Computed values

At the RPBE level, silver at the [1-10] tilt Σ11 (113) symmetric coincidence-site-lattice grain boundary in FCC Ir (areal solute density 1/0.86 nm⁻²) (remark: the same calculation in r2SCAN missed its lab check) shows a segregation energy from a substitutional site in bulk Ir (negative if bound) (most stable site) of -0.43 eV.